At the PW91 level, a cobalt substitutional on nickel (Co(Ni)) in HfNi2Si2 in I4/mmm, No. 139 (1 in 10) (remark: doubtful: it includes the strain energy of another functional's geometry) shows a substitution energy of 0.18 eV.

At the MACE-MPA-0 (machine-learned potential) level, a zinc substitutional on gallium (Zn(Ga)) in ordered In0.5Ga0.5As0.5Sb0.5 in Pmm2, No. 25 (1 in 8) shows a substitution energy of 0.08 eV.

At the GGA-PBE level, a hydrogen substitutional on nitrogen (H(N)) in Ta2CN in Pmma, No. 51 (1 in 8) (remark: doubtful: it includes the strain energy of another functional's geometry) shows a substitution energy of 3.42 eV.

According to GGA-PBEsol, a tin substitutional on aluminum (Sn(Al)) in ordered In0.5Ga0.25Al0.25As in I-4, No. 82 (1 in 4) (remark: doubtful) has a substitution energy of 1.34 eV.

According to AM05, a phosphorus substitutional on tellurium (P(Te)) in TeS3 in Im-3m, No. 229 (1 in 8) (remark: doubtful: it includes the strain energy of another functional's geometry) has a substitution energy of -0.46 eV.

According to vdW-DF-cx, a lead substitutional on bismuth (Pb(Bi)) (site 3 of 5) in Bi5SbSe6 in P3m1, No. 156 (1 in 15) (remark: doubtful: it includes the strain energy of another functional's geometry) has a substitution energy of -0.36 eV.

At the LDA level, a bismuth substitutional on phosphorus (Bi(P)) in MoP in P3m1, No. 156 (1 in 18) (remark: doubtful: it includes the strain energy of another functional's geometry) shows a substitution energy of 4.70 eV.

At the GGA-PBE level, a sodium substitutional on tin (Na(Sn)) in Pb2SnSe2Te in C2/m, No. 12 (1 in 5) (remark: doubtful) shows a substitution energy of -0.94 eV.

According to MACE-MPA-0 (machine-learned potential), a gallium substitutional on germanium (Ga(Ge)) in Pd4Al3Ge in R3, No. 146 (1 in 4) has a substitution energy of -0.57 eV.

According to rev-vdW-DF2, an arsenic substitutional on tellurium (As(Te)) (site 4 of 4) in Sc4GeTe7 in P-3m1, No. 164 (1 in 21) has a substitution energy of 0.48 eV.

According to GGA-PBE, Hg substituting for Ga in Li2IrGa in F-43m (1 in 8) (remark: doubtful: it includes the strain energy of another functional's geometry) has a substitution energy of 1.40 eV.

At the GGA-PBE level, a selenium substitutional on chlorine (Se(Cl)) in LaCl3 in P-3, No. 147 (1 in 18) shows a substitution energy of 2.87 eV.